Calculated properties

We ran HSEsol on monoclinic KSc₂InTe₄ (space group No. 10) and found that its net magnetic moment μ is 0.0 μB per atom.

We ran r²SCAN on orthorhombic MnCN₂ (space group No. 58) and found that its net magnetic moment μ is 0.0 μB per atom.

We ran r2SCAN+U on hexagonal AgMnF₃ (space group No. 194) and found that its net magnetic moment μ is 0.0 μB per atom.

We ran r2SCAN+rVV10 on orthorhombic SO₃ (space group No. 40) and found that its net magnetic moment μ is 0.0 μB per atom.

We ran r²SCAN on tetragonal LiMgGaF₆ (space group No. 102) and found that its net magnetic moment μ is 0.0 μB per atom.

When monoclinic Ca₂YSbO₆ (space group No. 12) is calculated with r2SCANh, the net magnetic moment μ is 0.0 μB per atom.

When rhombohedral La₂Ni₆Zn₉Al₂ (space group No. 166) is calculated with r²SCAN, the net magnetic moment μ is 0.0 μB per atom.

When trigonal Li₃Al₆O₈ (space group No. 164) is calculated with r²SCAN, the net magnetic moment μ is 0.0 μB per atom.

We ran r²SCAN on hexagonal YPtSn (space group No. 189) and found that its net magnetic moment μ is 0.0 μB per atom.

When tetragonal VFePt₂ (space group No. 123) is calculated with GGA-PBE, the net magnetic moment μ is 0.0 μB per atom.

We ran r2SCAN+U on monoclinic FeSbO₂F₂ (space group No. 15) and found that its net magnetic moment μ is 0.0 μB per atom.

When BaTe2 (space group Pa-3) is calculated with r²SCAN, the net magnetic moment μ is 0.0 μB per atom.

We ran HSE on cubic Pb₂InTaO₆ (space group No. 225) and found that its net magnetic moment μ is 0.0 μB per atom.

We ran r²SCAN on W2Co3Si (space group Cmcm) (remark: the magnetic order is undecided) and found that its net magnetic moment μ is 0.0 μB per atom.

We ran HSE on trigonal PdGeTeO₆ (space group No. 149) and found that its net magnetic moment μ is 0.0 μB per atom.

We ran r2SCAN+U on trigonal Cd₂V₂O₇ (space group No. 162) and found that its net magnetic moment μ is 0.0 μB per atom.

We ran r²SCAN on KNbWO6 (space group Cm) and found that its net magnetic moment μ is 0.0 μB per atom.

When trigonal Li₅Te₂I (space group No. 156) is calculated with HSEsol, the net magnetic moment μ is 0.0 μB per atom.

When rhombohedral HfCo₃B₂ (space group No. 166) is calculated with r²SCAN, the net magnetic moment μ is 0.0 μB per atom.

We ran r²SCAN on Pd4Pt3Cu4 (space group C2/m) and found that its net magnetic moment μ is 0.0 μB per atom.

We ran GGA-PBE on monoclinic KScSi₂O₆ (space group No. 15) and found that its net magnetic moment μ is 0.0 μB per atom.

When monoclinic Tl₃CrCl₅ (space group No. 15) is calculated with r2SCAN+U+rVV10, the net magnetic moment μ is 0.0 μB per atom.

We ran r2SCAN+rVV10 on rhombohedral Rb₂LiInI₆ (space group No. 148) and found that its net magnetic moment μ is 0.0 μB per atom.

When GdMg6Pt3 (space group P-6m2) is calculated with r²SCAN (remark: the magnetic order is undecided), the net magnetic moment μ is 0.0 μB per atom.